{"compound": "β-HGaO2", "space_group": "Pmn2_1", "system": "under biaxial strain of -1% in the (001) plane", "method": "PET-OMat-S (machine-learned potential)", "elastic strain energy [meV per atom]": 1.621, "mean in-plane stress (negative in compression) [GPa]": -3.201}
{"compound": "CaLaAlO4", "space_group": "I4mm", "method": "MACE-MPA-0 (machine-learned potential)", "wavenumber of the lowest-lying optical phonon at the Brillouin zone centre (negative if imaginary) [cm^-1]": 126.8}